Computed values

crystal; symmetry; case; theory; remark; result
ruthenium aluminide; Pm3̄m; carbon trapped by the aluminum vacancy, C coordinated by 4 Ru and 1 Al; r2SCAN; -; "ħω_min of the three C normal modes (frozen host) 59 meV; C vibrational energy ħω (middle of three modes, frozen host lattice) 66 meV; energy of the highest of the three local vibrational modes of C in a frozen host lattice 66 meV"
polar Pca2₁ phase of ZrO₂ with 12.5 cat.% Y and F on 6.25% of anion sites; -; at zero stress, one Zr₂₈Y₄O₆₀F₄ SQS realization, spatially uniform switching, roles of polar and spacer layers exchanged; r2SCAN+rVV10; -; "V/N_cation at the transition state 34.92 Å3; calculated E_gap (at the transition state) 4.37 eV"
solid phase of Ru(GeCl₃)₂(CO)₄; -; P21 molecular crystal, primitive cell of 4 formula units; r2SCAN+rVV10//rev-vdW-DF2; the same calculation in rev-vdW-DF2 missed its lab check on differences between like compounds; "static sublimation energy without vibrational contributions 114.1 kJ mol⁻¹; molar enthalpy of sublimation at T = 298 K, taken as the electronic sublimation energy minus 2RT 109.2 kJ mol⁻¹"
clean (101̄0)-oriented β-Si₃N₄ surface; -; etch step HF(g) → F (on 1 Si) + H (on 1 N), with the surface's N-Si parted (HF splitting its H-F bond, starting over Si and N), supercell cross-section 1.32 nm²; r2SCAN+rVV10; -; "fluorine–hydrogen separation in the transition state for the bond that breaks 1.03 Å; lower-bound value of the transition structure's imaginary frequency 491 1/cm"
bare Mo(110) surface; -; "surface Mo atom (bonded to 10 Mo, and to Cl of the adsorbate; level with the adsorbate-free surface's top heavy atom) beside intact adsorbed HfCl4, adsorption density 0.89 nm⁻²"; r2SCAN on r2SCAN+rVV10 geometries; -; "ground-state QTAIM charge of Mo 0.08 e; q_Bader(Mo) with the core hole (hole charge included) -0.35 e"
tetragonal polymorph of ZrO₂ (P42/nmc) with germanium replacing 12.5% of the host cations; -; no applied stress, one SQS realization with cell contents Zr₂₈Ge₄O₆₄; r2SCAN+rVV10; "not checked against measurements; the tetragonal cell is distorted, and is tetragonal only on average"; "polycrystalline bulk modulus in the Hill approximation 190 GPa; Hill-averaged shear modulus 53 GPa"
lone Ir adatom on a suspended 1H-MoS₂ sheet, one layer thick, with a 21.8° tilt boundary of pentagons and heptagons with Mo-Mo bonds; -; saddle-point geometry for through-sheet diffusion; r2SCAN+rVV10; -; sheet distortion energy (E_dist) 3.41 eV
GaAs; F-43m; under a constant hydrostatic pressure of 8 GPa, in tension along [111], other stresses relaxed, stress and strain counted from the hydrostatic state; r2SCAN; on a k-mesh that may miss the band edges; "calculated E_gap (tensile strain = 23.8%) 0.00 eV; calculated E_gap (tensile strain = 25%) 0.00 eV"
IGZO; P2/m; In vacancy defect neighboring interstitial H (Vac_{In}–Hᵢ), Ga and Zn ordered in rows, charge -1, spin 1/2, on the In site with 6 O at a mean 2.19 Å, about Cs symmetry, nucleus: Ga with 5 O at 1.87 to 2.17 Å, 3.7 Å from the atom with the most spin, mean of 2 alike; HSE06; -; "⁶⁹Ga quadrupole coupling constant 10.3 MHz; electric field gradient asymmetry parameter 0.18; N↑ − N↓ in the atom's Voronoi cell -0.001 electrons"
β-ZrF₄(100) bearing one additional ZrF₄ unit; -; reaction Zr(C2H5)* + F* + C2H6(g) → Zr(C2H5)2* + HF(g) at the added Zr atom (originally bonded to 6 F), 1.54 nm^2 surface supercell; r2SCAN+rVV10; not checked against measurements; ΔE of ligand uptake 2.31 eV
β-Ga2O3 (C2/m) with Sn on 1.67% of the Ga sites (6.3×10²⁰ cm⁻³); -; periodic array of neutral dopants, site beside 6 O, at the undoped r2SCAN lattice, site symmetry m, no spin-orbit coupling; TASK on r2SCAN geometries; not checked against measurements; EF − EC 0.759 eV
Ru₂Si; Pnma; -; PBEsol + Boltzmann transport; "the same calculation in r2SCAN missed its lab check; the mean free path is too short for Boltzmann transport to be reliable"; "electron-phonon resistivity at 373 K along [100] 63.5 uOhm cm; electrical resistivity due to phonon scattering at 373 K, current along b 31.5 uOhm cm; ρph along the c axis at 373 K 55.9 uOhm cm; orientationally averaged phonon-limited resistivity at 373 K 45.9 uOhm cm"
amorphous In-Ga-Zn-O (In:Ga:Zn = 2:1:1); -; "Zn atom (bonded to 4 O; to 3 O without the defect; 3.13 Å from the defect) at an O vacancy holding two H (charge 0; as two H on metals; the missing O was bonded to 3 In and 1 Zn; nearest metals In at 2.0 Å, In at 2.2 Å, In at 2.3 Å, Zn at 3.1 Å and Ga at 3.6 Å)"; r2SCAN; "not checked against measurements; a learned potential made the glass; with the core hole its sign may differ"; "initial-state Zn 1s core-level shift (CLS) from the mean Zn binding energy in the defect-free film 0.44 eV; Zn 1s binding energy shift in the initial-state approximation, relative to the same atom without the defect -0.41 eV"
(NH₂ + H)/Si(100)-(2×1) (one pair per dimer, all NH₂ on one side of the row); -; "Si atom (in ClH2Si; bonded to 2 H and Cl, and to N of the surface) of reacted SiH2Cl2 (split into ClH4NSi (with NH2 from the slab, with no bond to the surface) and Cl (on Si)), adsorption density 0.85 nm⁻²"; HSE06 ΔSCF on r2SCAN+rVV10 geometries; "not checked against measurements; other products may be lower"; binding-energy shift ΔEB of the Si 2p3/2 level from that of Si bound to 2 H and 2 Cl in gaseous SiH₂Cl₂ -2.66 eV
Cu(C₂H₄NO₂)(H₂O)₄⁺ (aq); -; "octahedral, doublet, ligand bound by 1 amine N and 1 carboxyl O; ligand, in any protonation state: glycinate"; ωB97M-V/SMD//B3LYP-D4 with no outer waters; -; "HOMO energy level (E_HOMO) -10.010 eV; LUMO level (possibly a diffuse orbital) -0.470 eV; continuum-model energy of solvation -408.2 kJ mol⁻¹; dipole moment (origin at the center of mass) 18.28 D"
Si0.5Ge0.5(100)-(2×1), with one H on each dimer atom; -; "C atom (in C2H5; bonded to 3 H and C) of reacted ZnEt2 (split into C2H5Zn (on Ge) and C2H5 (on Si)), coverage 0.82 per nm²"; PBEsol ΔSCF on r2SCAN+rVV10 geometries; "not checked against measurements; one random arrangement of the alloy; other products may be lower"; core-level C 1s binding-energy shift (relative to C bonded to 3 H and C in gaseous ZnEt2) -0.72 eV
Ca-doped BaTiO₃ perovskite (1 Ca replacing Ba per 8 f.u.); -; unstressed R3m structure; r2SCAN+rVV10; "not checked against measurements; functionals give different space groups"; "VBM O fraction 0.99; normalized projection of the CBM onto Ti atoms 0.89; normalized projection of the CBM onto O atoms 0.09"
OH substituting for N in freestanding monolayer h-BN; -; -; r2SCAN+rVV10 + SOC; "the conduction band edge is a weakly bound state; such values missed their lab check"; (+2/0) CTL below the CBM 5.87 eV
gaseous Mo(CO)2(N2); -; name: dicarbonyl(dinitrogen)molybdenum; CCSD(T)//ωB97X-D3(BJ); not checked against measurements; "vertical EA 1.19 eV; adiabatic electron affinity 1.28 eV; anion vertical electron detachment energy (VEDE) 1.26 eV"
B/Y co-substituted wurtzite AlN with cation-site fractions of 12.5% B and 12.5% Y; -; no applied stress, one SQS realization with cell contents Al₃₆B₆Y₆N₄₈; r2SCAN; the same calculation in HSE06 missed its lab check; calculated E_gap (counting any defect levels) 3.07 eV
bulk crystalline SrF₂; Fm-3m; etch reaction SrF2(s) + Hacac(g) → SrF(acac)(g) + HF(g); ωB97M-V//r2SCAN+rVV10; only r2SCAN+rVV10 has a lab check's verdict; ΔE_rxn per atom removed (overall reaction) 4.05 eV
reaction NiOF(g) → NiO(g) + F(g); -; -; PBE0-D3(BJ)//ωB97X-D3(BJ); "not checked against measurements; the double hybrid and the other functionals disagree"; bond strength (BDE, 0 K) 4.54 eV
cyclo[CCHCH(O)CHCHCH] adsorbed on W(110); -; -; rev-vdW-DF2; -; "q_ads (Bader) -2.02 e; ΔWF on adsorption, 1.14 nm² per adsorbate -0.66 eV; largest harmonic frequency of the adsorbed species 3057 1/cm"
regular Si-Si bond with added N near the interface of nitrided SiO2 on Si(001); -; 1.2 Å on the silicon side of interface no. 1; HSE06; "one site in one model; not checked against measurements"; "dissociation energy for release of a free N atom, defect charge q = 0 in both initial and final states 4.76 eV; binding energy referenced to a single N atom in vacuum (p-type limit with EF at the Si VBM, positive for exothermic binding) 4.76 eV; N binding energy with respect to the isolated atom, Fermi energy at the centre of the Si band gap (positive if binding is favourable) 5.08 eV; BE relative to gas-phase atomic N (EC − EF = 0 in Si, positive = favorable binding) 5.64 eV"